Task: estimate the r2SCAN+rVV10 result for the reaction 1/2 I2(g) → I(surface) on initially bare Al(111), after adsorbing 10.9 I per nm² (0.83 nm² cell) (remark: this method missed its lab check; a rebuilt layer, which a real surface needn't reach).
Answer: mean differential reaction energy over the range from zero to this coverage -1.23 eV and average ΔE of reaction over the coverage range from 7.3 per nm² to the present coverage -0.90 eV

Task: estimate the RPBE//r2SCAN+rVV10 result for the reaction N(surface) + 3/2 F2(g) → 3 F(surface) + 1/2 N2(g) on rearranged form of amorphous Si3N4 with F and NH, after replacing 5.2 N per nm² by 3 F each (1.16 nm^2 surface supercell) (remark: not checked against measurements; a rebuilt layer, which a real surface needn't reach; its edge-sharing tetrahedra may be unusually reactive; one patch of a glass that a learned potential made).
Answer: mean differential reaction energy over the range from zero to this coverage -9.99 eV

Q: What does rev-vdW-DF2//r2SCAN+rVV10 give for the reaction H(g) → H(surface) on Si(110), with one H on each top Si atom, after adsorbing 4.8 H per nm² (1.25 nm² cell) (remark: r2SCAN+rVV10 missed its lab check on metals; a rebuilt layer, which a real surface needn't reach)?
A: The mean differential reaction energy over the range from zero to this coverage is -2.35 eV.

Q: What does (RPA+rSE)@PBEsol//r2SCAN+rVV10 give for the reaction O(surface) + H2S(g) → S(surface) + H2O(g) on initially bare (-111) surface of monoclinic HfO2 with sulfur replacing 3.1 oxygen atoms per square nanometer (1.31 nm^2 surface supercell) (remark: not checked against measurements; rSE may overbind here)?
A: The mean differential reaction energy over the range from zero to this coverage is 0.09 eV.